Simulation summary

crystal; system; functional; remark; result
low-density amorphous structure of InGaZnO4 at 4.75 grams per cubic centimetre; "Ga atom (bonded to 4 O; 3.80 Å from the defect) at an O vacancy holding two H (charge 0; as two H on metals; the missing O was bonded to 1 In and 3 Zn; nearest metals Zn at 1.9 Å, In at 2.0 Å, Zn at 2.1 Å, Zn at 2.9 Å and Zn at 3.1 Å)"; DFT-r2SCAN; "such values missed their lab check; a learned potential made the glass"; "quadrupole coupling C_Q of ⁷¹Ga -8.3 MHz; field-gradient asymmetry η 0.64"
hydroxylated monoclinic HfO2(-111), with 2.3 terminal OH and 2.3 bridging OH per nm²; "surface O atom (bonded to H and Hf, and to Si of the adsorbate; donating an H bond to Cl; 0.1 Å above the adsorbate-free surface's top heavy atom) beside reacted SiH3Cl (split into SiH3 (on Hf and O) and Cl (on Hf)), coverage 0.76 per nm²"; r²SCAN+rVV10; other products may be lower; "bond length O-H 0.99 Å; bond length O-Hf 2.18 Å; bond length O-Si (to the adsorbate) 1.73 Å; hydrogen-bond length from H to its acceptor (donated to Cl) 2.13 Å"
alpha-quartz O2Si; O–Ge defect pair (O(i)–Ge(Si)), charge -1, spin 1/2, about C1 symmetry, nucleus: Si with 5 O at 1.64 to 1.79 Å, 1.7 Å from the atom with the most spin; DD-PBE0 on HSE06 geometries; the isotropic part lacks core polarization; "isotropic ²⁹Si hyperfine coupling a 59.9 MHz; axial ²⁹Si hyperfine coupling b (A∥ = a + 2b) -1.72 MHz"
splitting of Ru(PF3)5* into Ru(PF3)4* and PF3* on the (0001) face of ruthenium with preadsorbed oxygen at 7.5 × 10¹⁴ cm⁻²; supercell area of 1.59 nm²; RPBE//rev-vdW-DF2; "the clean surface's cell may differ in width; the clean surface's value is doubtful"; energy of the transition state less that on the clean surface, both relative to the gas 0.40 eV
dimerized Si(100) (2×1) carrying 5.1 F atoms/nm² on former H sites of an adlayer of one H per dimer atom; recoil ejection of F from the surface, outward normal impulse on an outermost fluorine atom bound to 1 surface silicon atom, 1.18 nm² simulation cell at 0 K; DFT-r2SCAN; -; "length of its F-Si bond to the surface (before the kick) 1.61 Å; Bader charge of the kicked F (before the kick) -0.85 e"